{"compound": "alumina (Al2O3)", "system": "aluminum recoil atom, corundum structure, bonded to 6 O, 190-atom cell at 0 K, kicked along [0.05 0.95 -1 -0.04], 38° from pointing at a bonded neighbour, on a line that passes 0.8 Å from the O atom 4.3 Å ahead, one trajectory after a recoil of 17.2 eV", "method": "r2SCAN molecular dynamics", "E_pot(t = 4.12 fs) − E_pot(perfect crystal) [eV]": 2.31, "E_pot(t = 5.21 fs) − E_pot(perfect crystal) [eV]": 3.54, "E_pot(t = 7.58 fs) − E_pot(perfect crystal) [eV]": 5.83, "E_pot(t = 11.85 fs) − E_pot(perfect crystal) [eV]": 6.84, "E_pot(t = 17.23 fs) − E_pot(perfect crystal) [eV]": 8.79, "E_pot(t = 24.11 fs) − E_pot(perfect crystal) [eV]": 9.79}
{"compound": "bare Cu(111) surface", "system": "full inhibitor layer of hexanethiol (bound by HexSH → C6H13S* + ½ H2), 1.48 nm² cell, 6.1 molecules per nm²", "method": "r2SCAN+rVV10", "remark": "this method missed its lab check on layers' densities and losses", "layer-averaged reaction energy per molecule [eV]": -1.75, "ΔEr of re-attaching the weakest-held molecule [eV]": -2.15}
{"compound": "unsupported 8-cation-layer ZrO2 (112) slab cleaved from the tetragonal P42/nmc phase", "system": "indexed on a 3.6 × 3.6 × 5.2 Å cell, at +3% biaxial strain, bare", "method": "r2SCAN+rVV10", "remark": "the same calculation in HSE06 missed its lab check; it may have no barrier to the lower form; only metastable; the k-mesh can miss a band edge", "average bulk-referenced IP of the two surfaces [eV]": 6.08}
{"compound": "Ru(0001) slab with H adatoms in threefold fcc sites at full monolayer coverage", "system": "C atom (in C5H9N2, which has no bond to the surface; bonded to H and 2 N) of reacted 1,3-dimethylimidazol-2-ylidene (turned into C5H9N2 (with H from the slab, with no bond to the surface)), coverage 0.99 per nm²", "method": "r2SCAN ΔSCF on r2SCAN+rVV10 geometries", "remark": "not checked against measurements; other products may be lower; a charge-transfer final state, so the main line may lie higher", "core-level C 1s binding-energy shift (relative to C bonded to 2 N in gaseous IMe, after adding the adsorbate-free surface's work function) [eV]": 1.94, "final-state (screening) part of the C 1s shift (relative to C bonded to 2 N in gaseous IMe, after adding the adsorbate-free surface's work function) [eV]": -3.12}
{"compound": "H-covered Si(111)", "system": "reaction AsH3(g) + H* → AsH2* + H2(g) (exchange with a surface group; the two bonds swap partners) at a surface Si atom, 1.15 nm² cell", "method": "rev-vdW-DF2//r2SCAN+rVV10", "remark": "not checked against measurements", "energy change on reactant adsorption (adsorbed minus separated) [eV]": -0.15, "overall reaction energy ΔE (isolated reactants → isolated products) [eV]": -0.48, "energy of reaction with all products still adsorbed, relative to the isolated reactants [eV]": -0.52, "energy of desorption of the volatile reaction product [eV]": 0.05}
{"compound": "rutile TiO2/GeO2 (001) superlattice", "system": "3 and 3 cation planes in turn, stress-free, space group Amm2, the ideal rutile cell's axes a ≤ b", "method": "PBEsol on r2SCAN+rVV10 geometries", "remark": "not checked against measurements", "average oxygen Born charge along a [e]": -2.55, "mean Born charge of oxygen in the b direction [e]": -2.55, "average c-axis Born charge of oxygen [e]": -2.87}
{"compound": "bare W(110) versus amorphous Si3N4 with 4.3 NH2 and 4.3 NH per nm²", "system": "initial uptake of bis(cyclopentadienyl)dimethylhafnium after the inhibitor 3-hexyne (100 Pa; a layer with a one-molecule gap in each cell wherever it stays), precursor at 10 Pa", "method": "transition-state theory on r2SCAN+rVV10 (no better than guessing on published processes)", "remark": "this method missed its lab check on sticking probabilities; first steps on ideal surfaces, not a film's selectivity; one patch of a glass that a learned potential made; the slab has a lower form; this approach missed its lab check on selectivity; uptake on W(110) is rough", "log10 of the uptake selectivity for W(110) over Si3N4 (ratio of rates) at 150 °C": -20.0, "log10 of the uptake selectivity for W(110) over Si3N4 (ratio of rates) at 250 °C": -16.4}
{"compound": "one nickel atom incorporated on the niobium sublattice of NbSi2 at 1.2 Å below the silicon-terminated (10-12) face", "method": "RPBE on rescaled rev-vdW-DF2 geometries", "remark": "the same calculation in rev-vdW-DF2 missed its lab check on pure metals", "energy of substituting an atom from ferromagnetic solid nickel for niobium, with the removed atom going to solid niobium [eV]": 0.90, "ΔE_seg (this site minus the equivalent site at 4.1 Å depth) [eV]": -1.37}